CdZnSn2Sb4 [#82], Nb substituting for Sn (site 2 of 2), 1 of 8 replaced by DFT-PBE => net μ_spin per cell 0.929 Bohr magnetons, highest spin magnetic moment among all atomic sites 0.621 Bohr magnetons
SnPb2Si3Ge6 [#157], neutral Pb-site vacancy, 36-atom host supercell by DFT-PBEsol (remark: doubtful) => net μ_spin per cell 0.320 Bohr magnetons, highest spin magnetic moment among all atomic sites 0.018 Bohr magnetons
BaSrTi2O6 [#8], neutral O-site vacancy (site 2 of 4), 30-atom host supercell by DFT-PBEsol (remark: doubtful: the moment doesn't fit the electron count, so bands are partly filled on this k-mesh) => net μ_spin per cell 1.304 Bohr magnetons, highest spin magnetic moment among all atomic sites 0.097 Bohr magnetons
W2Mo2Se7Te [#6], neutral Mo on the Se site (site 2 of 7), 24-atom host supercell by rev-vdW-DF2 => net μ_spin per cell 1.996 Bohr magnetons, highest spin magnetic moment among all atomic sites 1.441 Bohr magnetons
ZnSiN2 [R3m], neutral Zn vacancy, 28-atom cell by DFT-PBE (remark: doubtful: the moment doesn't fit the electron count, so bands are partly filled on this k-mesh) => net μ_spin per cell 1.134 Bohr magnetons, highest spin magnetic moment among all atomic sites 0.194 Bohr magnetons
Ga3AlP4 [#115], Si substituting for P (next to 4 Ga), 1 of 16 replaced by DFT (r2SCAN) (remark: doubtful) => net μ_spin per cell 0.265 Bohr magnetons, highest spin magnetic moment among all atomic sites 0.048 Bohr magnetons
Mg3MnTe4 [#115], Cu substituting for Mn, 1 of 4 replaced by DFT-PBE => net μ_spin per cell 3.998 Bohr magnetons, highest spin magnetic moment among all atomic sites 4.155 Bohr magnetons
HfTi2GeO8 [Cmm2], neutral Ti vacancy (site 2 of 2), 24-atom cell by PBEsol+U (remark: doubtful: the moment doesn't fit the electron count, so bands are partly filled on this k-mesh) => net μ_spin per cell 3.581 Bohr magnetons, highest spin magnetic moment among all atomic sites 0.752 Bohr magnetons